tetragonal MgCd2ZnSe4 (I-4)
functional: r2SCAN+rVV10
calculated density: 5.00 g/cc
formation energy with respect to competing phases: 12 meV atom⁻¹
atomization energy per atom: 3.05 eV/atom

tetragonal Cs2CaH4 (I4/mmm)
functional: r2SCAN+rVV10
calculated density: 3.24 g/cc
formation energy with respect to competing phases: -3 meV atom⁻¹
atomization energy per atom: 2.35 eV/atom

W15Mo16Fe (F-43m)
functional: r2SCAN meta-GGA
calculated density: 14.40 g/cc
formation energy with respect to competing phases: 29 meV atom⁻¹
atomization energy per atom: 6.67 eV/atom
N(EF): 0.41 per eV per atom

hexagonal vanadium digermanide (VGe2) (P6_222)
functional: DFT (PBEsol)
calculated density: 7.64 g/cc
formation energy with respect to competing phases: 2 meV atom⁻¹
N(EF): 0.79 per eV per atom

hexagonal cesium magnesium trichloride (CsMgCl3) (P6_3/mmc)
functional: r2SCAN+rVV10
calculated density: 3.19 g/cc
formation energy with respect to competing phases: -26 meV atom⁻¹
atomization energy per atom: 3.66 eV/atom
experiment: density = 3.07 g/cm³ (hexagonal, CsNiCl3 type, single crystal, directly measured density)

monoclinic NiGeO2 (P2_1/c)
functional: r2SCAN+U
calculated density: 5.01 g/cc
formation energy with respect to competing phases: 283 meV atom⁻¹

Al32SbN31 (P-43m)
functional: r2SCAN meta-GGA
calculated density: 3.40 g/cc
formation energy with respect to competing phases: 127 meV atom⁻¹
atomization energy per atom: 5.62 eV/atom

SrO2 (I4/mmm)
functional: r2SCAN meta-GGA
calculated density: 4.76 g/cc
formation energy with respect to competing phases: 9 meV atom⁻¹
atomization energy per atom: 4.58 eV/atom
experiment: density = 4.78 g/cm³ (tetragonal, 298 K)

tetragonal ZnBeTe2 (I-42d)
functional: r2SCAN meta-GGA
calculated density: 5.38 g/cc
formation energy with respect to competing phases: 7 meV atom⁻¹
atomization energy per atom: 2.96 eV/atom

trigonal Mn2TaSe6 (P-31m)
functional: r2SCAN meta-GGA
calculated density: 6.10 g/cc
formation energy with respect to competing phases: 27 meV atom⁻¹
atomization energy per atom: 4.03 eV/atom
N(EF): 0.38 per eV per atom

monoclinic LaWBO6 (P2_1)
functional: r2SCAN+U
calculated density: 6.18 g/cc
formation energy with respect to competing phases: 3 meV atom⁻¹

tetragonal TiV2N (P4/nmm)
functional: r2SCAN meta-GGA
calculated density: 5.79 g/cc
formation energy with respect to competing phases: 5 meV atom⁻¹
atomization energy per atom: 5.71 eV/atom
N(EF): 0.62 per eV per atom